According to r2SCAN, Co2Pt intermetallic (space group I41/amd, No. 141) has a mean Bader charge (Co) of 0.37 e and a mean Bader charge (Pt) of -0.75 e.
According to r2SCAN, YAu2(SO4)4 (space group C2/m, No. 12) has a mean Bader charge (Y) of 2.47 e, a mean Bader charge (Au) of 1.18 e, a mean Bader charge (S) of 4.08 e and a mean Bader charge (O) of -1.32 e.